1. the gas-phase reaction Hf(CH3O)(MeCp)2(CH3) + C6H5OH → Hf(OC6H5)(CH3O)(MeCp)2 + CH4, second reactant: a molecular model of a phenolic hydroxyl; surface modeled: an oxidised carbon mask, or a resist: PW6B95-D3(BJ)//ωB97X-D3(BJ) (remark: not checked against measurements) activation enthalpy at 298 K (from separated reactants, singlet path) 25.0 kJ/mol
2. aqueous-phase scission of the Si-C linkage by HF with H3O⁺ in the Si(OH)3-CH3 cluster representing a low-κ organosilicate dielectric, 3 further explicit waters, etchant at 1 mol/L, its parts already together, an alternative to the lowest path found, dissociative path: PBE0-D3(BJ)/SMD//B3LYP-D4 (remark: this method missed its lab check) Gibbs energy barrier at 25 °C (largest rise from the reactants or any minimum reached first) 162.1 kJ/mol
3. C2(ads) → 2 C(ads) on CoSi2(111) (Si termination): harmonic transition-state theory on rev-vdW-DF2 (remark: this method missed its lab check on barriers; the saddle has no imaginary mode on a rigid slab; the barrier may be too low, as DFT didn't follow the whole path) log10 of the forward rate constant in s⁻¹ (200 °C) -10.0, log10 of the forward rate constant in s⁻¹ (300 °C) -6.0, log10 of the forward rate constant in s⁻¹ (400 °C) -3.2
4. short-circuited TiN(111)/Hf0.5Zr0.5O2(001)/TiN(111) capacitor with a polar Pca2_1 film and Ti-terminated electrodes, cation-ordered alloy, 8 cation planes thick, rocksalt TiN coherently strained to the film, sharp interfaces, no domain walls, P with respect to cubic fluorite, fluorine excess of 1/2 per outermost cation at the upper interface, P away from that interface: TASK on r2SCAN+rVV10 geometries (remark: the same calculation in HSE06 missed its lab check) electron barrier (interface that the polarization points away from) 0.72 eV, electron barrier (interface that the polarization points toward) 0.62 eV, hole barrier (interface that the polarization points away from) 4.60 eV, hole barrier (interface that the polarization points toward) 4.70 eV